Computed values

* Cr3Si-type trimolybdenum silicide, gold dopant on a silicon site, 1 in 8: r²SCAN substitution energy 1.90 eV